Computed values

According to r2SCAN meta-GGA, TaW2 in P63/mmc has a lattice constant a of 5.282 Å, a unit cell dimension c of 8.604 Å, a crystal density of 17.53 g/cc, a mean nearest-neighbour (NN) spacing of 2.745 Å and a mean Ta–neighbor distance (16 nearest neighbors) of 3.126 Å. At the r2SCAN meta-GGA level, a substitutional cadmium impurity at the tin site (CdSn) (10-fold site) in hexagonal Pt2Sn3 in P6_3/mmc, no. 194 (16.7% Cd) shows a lattice constant a of 4.310 Å, a unit cell dimension c of 13.29 Å, an average distance from the dopant site to its 10 nearest neighbors of 3.033 Å and a volumetric strain based on volume per atom of -1.043 %. At the DFT (PBEsol) level, orthorhombic BiAuF6 in Immm, no. 71 shows a lattice constant a of 6.103 Å, a lattice parameter b of 6.101 Å, a unit cell dimension c of 8.645 Å, a crystal density of 5.364 g/cc, a mean nearest-neighbour (NN) spacing of 2.134 Å and a mean Bi–neighbor distance (6 nearest neighbors) of 2.190 Å. According to HSE06 hybrid DFT, orthorhombic FrCuO2 in Cmcm, no. 63 has a lattice constant a of 5.586 Å, a lattice parameter b of 12.24 Å, a unit cell dimension c of 5.414 Å, a crystal density of 5.717 g/cc, a mean nearest-neighbour (NN) spacing of 2.113 Å and a shortest interatomic distance of 1.813 Å. According to r2SCAN meta-GGA, rhombohedral SrCuBi in R3m, no. 160 has a lattice constant a of 4.615 Å, a unit cell dimension c of 27.83 Å, a crystal density of 6.989 g/cc, a mean nearest-neighbour (NN) spacing of 2.820 Å and a shortest interatomic distance of 2.667 Å. According to DFT (PBEsol), NaGdS2 in R-3m has a lattice constant a of 3.981 Å and a unit cell dimension c of 19.71 Å. Measurements on NaGdS2 (R-3m) find a = 4.009, c = 19.87 Å (α-NaFeO2 type, X-ray diffraction). At the r2SCAN meta-GGA level, rhombohedral Ni3Pb2S2 in R-3m, no. 166 shows a lattice constant a of 5.632 Å and a unit cell dimension c of 13.58 Å. As measured, it has a = 5.576, c = 13.658 Å (shandite). At the r2SCAN meta-GGA level, a substitutional chlorine impurity at the sulfur site (ClS) (next to 1 Hg and 3 Mg) in rhombohedral MgHgZn2S4 in R3m, no. 160 (1 in 16) shows a lattice constant a of 3.945 Å, a unit cell dimension c of 39.93 Å, an average distance from the dopant site to its 4 nearest neighbors of 2.784 Å and a volumetric strain based on volume per atom of 2.667 %. According to r2SCAN meta-GGA, monoclinic Zr2Mo3Si4 in P2_1/c, no. 14 has a lattice constant a of 6.700 Å, a lattice parameter b of 6.739 Å and a unit cell dimension c of 6.595 Å. According to DFT (PBEsol), Pb substituting for In (site 3 of 4) in AgIn4Bi in Pm (25% Pb) has a lattice constant a of 6.703 Å, a lattice parameter b of 3.398 Å, a unit cell dimension c of 6.848 Å, an average distance from the dopant site to its 12 nearest neighbors of 3.480 Å and a volumetric strain based on volume per atom of 2.549 %. At the r2SCAN meta-GGA level, Zn substituting for Ag in SrAg2Al3 in P6/mmm (1 in 12) shows a lattice constant a of 5.630 Å, a unit cell dimension c of 4.397 Å, an average distance from the dopant site to its 6 nearest neighbors of 2.712 Å and a volumetric strain based on volume per atom of -0.328 %. According to r2SCAN meta-GGA, Ag3Cu2 in P4/mmm has a lattice constant a of 2.851 Å and a unit cell dimension c of 18.40 Å. At the DFT (PBEsol) level, Sn substituting for Tl in NaMoTl2F6 in Fm-3m (1 in 8) shows a lattice constant a of 8.607 Å and a volumetric strain based on volume per atom of 0.784 %. At the DFT (PBEsol) level, monoclinic SnGe3S2Te2 in Cm, no. 8 shows a lattice constant a of 7.242 Å, a lattice parameter b of 4.055 Å, a unit cell dimension c of 13.38 Å, a crystal density of 5.660 g/cc, a mean nearest-neighbour (NN) spacing of 2.648 Å and a mean S–neighbor distance (6 nearest neighbors) of 2.808 Å. At the r2SCAN meta-GGA level, monoclinic Sc6Sb3AsSe2 in C2/m, no. 12 shows a lattice constant a of 6.935 Å, a lattice parameter b of 12.00 Å and a unit cell dimension c of 6.985 Å. According to r2SCAN meta-GGA, a substitutional cadmium impurity at the aluminum site (Cd_Al) in cubic V3Al2C in P4_132, no. 213 (1 in 8) has a lattice constant a of 6.670 Å, an average distance from the dopant site to its 12 nearest neighbors of 2.749 Å and a volumetric strain based on volume per atom of 1.386 %. At the r2SCAN meta-GGA level, NiAu4Zn3 in P4/mmm shows a lattice constant a of 3.148 Å, a unit cell dimension c of 12.22 Å, a crystal density of 14.30 g/cc, a mean nearest-neighbour (NN) spacing of 2.685 Å and a shortest interatomic distance of 2.656 Å. At the r2SCAN meta-GGA level, a substitutional mercury impurity at the zinc site (HgZn) (site 1 of 3) in 6H-ZnS (1 in 24) shows a lattice constant a of 3.824 Å, a unit cell dimension c of 18.77 Å, an average distance from the dopant site to its 4 nearest neighbors of 2.508 Å and a volumetric strain based on volume per atom of 1.210 %. At the r2SCAN meta-GGA level, a substitutional tin impurity at the aluminum site (SnAl) in 211 MAX phase Nb2AlC (5.56% Sn) shows a lattice constant a of 3.110 Å, a unit cell dimension c of 13.97 Å, an average distance from the dopant site to its 12 nearest neighbors of 3.039 Å and a volumetric strain based on volume per atom of 0.551 %. At the r2SCAN meta-GGA level, Pd substituting for Fe (12-fold site) in Fe5Al8 in I-43m (1 in 10) shows a lattice constant a of 8.826 Å, an average distance from the dopant site to its 12 nearest neighbors of 2.676 Å and a volumetric strain based on volume per atom of 1.732 %. At the DFT (PBEsol) level, a substitutional arsenic impurity at the tellurium site (AsTe) (site 10 of 10) in triclinic Ge2Bi2Te5 in P1, no. 1 (1 in 20) shows a lattice constant a of 7.414 Å, a lattice parameter b of 7.510 Å, a unit cell dimension c of 11.23 Å, an average distance from the dopant site to its 5 nearest neighbors of 2.877 Å and a volumetric strain based on volume per atom of -1.117 %. At the r2SCAN meta-GGA level, In substituting for Sn in Zr6IrSn2 in P-62m (1 in 6) shows a lattice constant a of 8.056 Å, a unit cell dimension c of 3.530 Å, an average distance from the dopant site to its 9 nearest neighbors of 3.069 Å and a volumetric strain based on volume per atom of 0.125 %. According to r2SCAN meta-GGA, a substitutional lead impurity at the tin site (PbSn) in tetragonal La2YSn in P4/mmm, no. 123 (12.5% Pb) has a lattice constant a of 4.863 Å, a unit cell dimension c of 5.205 Å, an average distance from the dopant site to its 12 nearest neighbors of 3.543 Å and a volumetric strain based on volume per atom of 0.231 %. According to r2SCAN meta-GGA, a substitutional bromine impurity at the selenium site (BrSe) in tetragonal Cu2GaAlSe4 in I-42m, no. 121 (1 in 16) has a lattice constant a of 5.610 Å, a unit cell dimension c of 11.28 Å, an average distance from the dopant site to its 4 nearest neighbors of 2.714 Å and a volumetric strain based on volume per atom of 2.264 %. According to r2SCAN meta-GGA, a substitutional germanium impurity at the gallium site (GeGa) (site 1 of 2) in tetragonal MgScGa6 in P4/mmm, no. 123 (1 in 24) has a lattice constant a of 5.836 Å, a unit cell dimension c of 4.070 Å, an average distance from the dopant site to its 12 nearest neighbors of 2.918 Å and a volumetric strain based on volume per atom of 0.346 %. According to r2SCAN meta-GGA, a substitutional hafnium impurity at the scandium site (HfSc) (next to 4 Au and 4 Cu) in trigonal Sc3Au2Cu in P-3m1, no. 164 (5.56% Hf) has a lattice constant a of 4.723 Å, a unit cell dimension c of 11.64 Å, an average distance from the dopant site to its 8 nearest neighbors of 2.794 Å and a volumetric strain based on volume per atom of 0.108 %. According to DFT (PBEsol), orthorhombic La2Pd3ZnSn4 in C222, no. 21 has a lattice constant a of 6.354 Å, a lattice parameter b of 6.366 Å and a unit cell dimension c of 10.96 Å. According to r²SCAN+rVV10, a substitutional indium impurity at the tin site (InSn) (site 2 of 2) in trigonal Hf3Sn2S5Se5 in P3m1, no. 156 (1 in 6) has a lattice constant a of 3.702 Å, a unit cell dimension c of 30.49 Å, an average distance from the dopant site to its 6 nearest neighbors of 2.682 Å and a volumetric strain based on volume per atom of -0.098 %. According to r2SCAN meta-GGA, P substituting for S in YPd3S4 in Pm-3n (1 in 16) has a lattice constant a of 6.670 Å, an average distance from the dopant site to its 3 nearest neighbors of 2.330 Å and a volumetric strain based on volume per atom of -0.066 %. At the r2SCAN meta-GGA level, Bi substituting for Sb in Sr2Au2Sb in Immm (25% Bi) shows a lattice constant a of 4.687 Å, a lattice parameter b of 6.747 Å, a unit cell dimension c of 8.803 Å, an average distance from the dopant site to its 4 nearest neighbors of 3.119 Å and a volumetric strain based on volume per atom of 0.892 %. At the r²SCAN+D3(BJ) level, P substituting for Se (site 3 of 4) in Hf3VS4Se4 in Pm (12.5% P) shows a lattice constant a of 5.899 Å, a lattice parameter b of 3.607 Å, a unit cell dimension c of 12.48 Å, an average distance from the dopant site to its 3 nearest neighbors of 2.402 Å and a volumetric strain based on volume per atom of -1.001 %. According to r2SCAN meta-GGA, trigonal ZrTa5Al2C4 in P-3m1, no. 164 has a lattice constant a of 3.124 Å and a unit cell dimension c of 19.24 Å.